Calculated properties

## low quartz (silicon dioxide), nitrogen atom occupying an oxygen lattice site adjacent to the sodium interstitial (N_O–Na_i), charge +1, spin 1/2, about C1 symmetry, nucleus: O with 2 Si at 1.60 to 1.62 Å, 2.68 Å from the atom with the most spin
HSE06 results
local p-channel spin population (PAW-sphere projection): 0.032 electrons

## wurtzite GaN [P63mc], In on Ga's site next to a vacancy of Ga, charge 0, spin 3/2, about Cs symmetry, nucleus: N with 3 Ga at 1.92 to 1.93 Å, 3.61 Å from the atom with the most spin, mean of 2 alike
HSE06 results
local p-channel spin population (PAW-sphere projection): 0.514 electrons

## β-Ga2O3 [C2/m], Sb on Ga's site, charge +1, spin 1/2, on the Ga site with 6 O at a mean 2.00 Å, about Cs symmetry, nucleus: O with 2 Ga at 1.85 Å and 1 Sb at 2.07 Å, 2.07 Å from the atom with the most spin
HSE06 results
remark: this charge is never the stable one
local p-channel spin population (PAW-sphere projection): 0.067 electrons

## anatase (titania), yttrium atom occupying a titanium lattice site adjacent to the hydrogen interstitial (Y_Ti–H_i), charge +1, spin 1/2, about Cs symmetry, nucleus: Ti with 6 O at 1.82 to 2.13 Å, 2.13 Å from the atom with the most spin
HSE06 results
remark: a lower, rearranged state exists
local p-channel spin population (PAW-sphere projection): -0.003 electrons
atomic d spin population ρd (PAW sphere): -0.019 electrons

## hexagonal lanthana, fluorine atom occupying an oxygen lattice site adjacent to a germanium atom occupying a lanthanum lattice site (F_O–Ge_La), charge -1, spin 1/2, on the O site with 4 La at a mean 2.39 Å, about C1 symmetry, nucleus: O with 1 Ge at 1.93 Å and 3 La at 2.37 to 2.56 Å, 1.93 Å from the atom with the most spin
HSE06 results
remark: this charge is never the stable one
local p-channel spin population (PAW-sphere projection): 0.046 electrons

## cubic boron nitride, carbon atom occupying a boron lattice site adjacent to an oxygen atom occupying a nitrogen lattice site (C_B–O_N), charge +1, spin 1/2, about C3v symmetry, nucleus: O with 3 B at 1.53 Å, part of the defect, 2.16 Å from the atom with the most spin
HSE06 results
local p-channel spin population (PAW-sphere projection): 0.059 electrons

## alpha-aluminum oxide [R-3c], lanthanum atom occupying an aluminum lattice site adjacent to interstitial oxygen (La_Al–O_i), charge +2, spin 1, about C1 symmetry, nucleus: O with 4 Al at 1.86 to 2.02 Å, 4.81 Å from the atom with the most spin
HSE06 results
local p-channel spin population (PAW-sphere projection): 0.083 electrons

## monoclinic HfO2 [P21/c], Sc on Hf's site next to Sn on Hf's site, charge 0, spin 1/2, about C1 symmetry, nucleus: O with 3 Hf at 2.03 to 2.16 Å, 2.78 Å from the atom with the most spin
HSE06 results
local p-channel spin population (PAW-sphere projection): 0.043 electrons

## MgO [Fm-3m], Li on Mg's site, charge +1, spin 1, about Cs symmetry, nucleus: O with 5 Mg at 2.07 to 2.11 Å and 1 Li at 2.09 Å, 2.97 Å from the atom with the most spin
HSE06 results
remark: HSE06, which gave the structure, may spread the hole too far
local p-channel spin population (PAW-sphere projection): 0.083 electrons

## wurtzite zinc(II) oxide [P6_3mc], indium atom occupying a zinc lattice site adjacent to a nitrogen atom occupying an oxygen lattice site (In_Zn–N_O), charge +1, spin 1/2, about C1 symmetry, nucleus: N with 3 Zn at 1.98 to 2.12 Å and 1 In at 2.07 Å, part of the defect and with the most spin
HSE06 results
local p-channel spin population (PAW-sphere projection): 0.459 electrons

## β-silicon nitride, carbon atom occupying a silicon lattice site adjacent to a titanium atom occupying a silicon lattice site (C_Si–Ti_Si), charge +1, spin 1/2, about C1 symmetry, nucleus: N with 2 Si at 1.72 Å and 1 Ti at 1.88 Å, 2.77 Å from the atom with the most spin
HSE06 results
local p-channel spin population (PAW-sphere projection): 0.055 electrons

## monoclinic ZrO2 [P21/c], Ni on Zr's site, charge 0, spin 1, about C1 symmetry, nucleus: O with 1 Ni at 2.10 Å and 3 Zr at 2.10 to 2.22 Å, 2.1 Å from the atom with the most spin
HSE06 results
remark: a lower, rearranged state exists
local p-channel spin population (PAW-sphere projection): 0.055 electrons

## tetragonal SrTiO3 [I4/mcm], Ag on Ti's site, charge -2, spin 1/2, about Ci symmetry, nucleus: O with 1 Ti at 1.80 Å, 1 Ag at 2.15 Å and 3 Sr at 2.53 to 2.98 Å, 2.15 Å from the atom with the most spin, mean of 2 alike
HSE06 results
remark: some of the distortion may be the host's own
local p-channel spin population (PAW-sphere projection): 0.057 electrons

## HZO (HfZrO4) [Pc], fluorine atom occupying an oxygen lattice site adjacent to a tungsten atom occupying a hafnium lattice site (F_O–W_Hf), polar orthorhombic phase, Hf and Zr in alternate (001) planes, charge 0, spin 3/2, on the O site with 2 Hf and 1 Zr at a mean 2.11 Å, about C1 symmetry, nucleus: O with 2 Zr at 2.12 to 2.25 Å, 1 W at 2.16 Å and 1 Hf at 2.23 Å, 2.16 Å from the atom with the most spin
HSE06 results
local p-channel spin population (PAW-sphere projection): 0.021 electrons

## cubic Y2O3 [Ia-3], Ge on Y's site next to interstitial H, charge +1, spin 1/2, on the Y site with 6 O at a mean 2.28 Å, about C1 symmetry, nucleus: O with 1 Ge at 1.82 Å and 3 Y at 2.32 to 2.47 Å, 1.82 Å from the atom with the most spin
HSE06 results
remark: this charge is never the stable one
local p-channel spin population (PAW-sphere projection): 0.066 electrons

## sinoite (disilicon dinitride oxide), nitrogen on the oxygen site adjacent to nitrogen on the oxygen site (N_O–N_O), charge -1, spin 1/2, about Cs symmetry, nucleus: N with 2 Si at 1.62 Å, part of the defect, 4.02 Å from the atom with the most spin
HSE06 results
remark: this charge is never the stable one
local p-channel spin population (PAW-sphere projection): 0.006 electrons

## rutile germania [P4_2/mnm], yttrium atom occupying a germanium lattice site (Y_Ge), charge 0, spin 1/2, about Cs symmetry, nucleus: O with 3 Ge at 1.88 to 1.93 Å, 2.58 Å from the atom with the most spin, mean of 2 alike
HSE06 results
local p-channel spin population (PAW-sphere projection): 0.038 electrons

## w-aluminum nitride, gallium atom occupying an aluminum lattice site adjacent to a nitrogen vacancy (Ga_Al–V_N), charge 0, spin 1/2, about C1 symmetry, nucleus: N with 3 Al at 1.86 to 1.88 Å and 1 Ga at 1.97 Å, 1.97 Å from the atom with the most spin
HSE06 results
local p-channel spin population (PAW-sphere projection): 0.029 electrons

## hafnon (hafnium orthosilicate), lanthanum atom occupying a hafnium lattice site (La_Hf), charge 0, spin 1/2, about C1 symmetry, nucleus: O with 1 Si at 1.59 Å, 1 Hf at 2.11 Å and 1 La at 2.45 Å, 2.41 Å from the atom with the most spin
HSE06 results
remark: the defect's images may have set the spin's place
local p-channel spin population (PAW-sphere projection): 0.080 electrons

## bixbyite In2O3 [Ia-3], Ga on In's site next to interstitial F, charge 0, spin 1/2, on the In site with 6 O at a mean 2.18 Å, about C1 symmetry, nucleus: O with 1 Ga at 1.95 Å and 2 In at 2.24 to 2.32 Å, with the most spin
HSE06 results
local p-channel spin population (PAW-sphere projection): 0.692 electrons